Simulation summary

compound  symmetry  functional  proportion of the positive part of the thermal expansion coefficient α at 300 K cancelled by phonons with Grüneisen parameter γ < 0, from r2SCAN with a Hubbard U correction [%]  αV/3 (r2SCAN+U, full QHA, 300 K) [×10⁻⁶ K⁻¹]  Eα² at 300 K (Young's modulus E, mean linear CTE α from r2SCAN+U) [J/(m³ K²)]
Na2O  Fm-3m  r2SCAN+U  0.00  29.6  57.8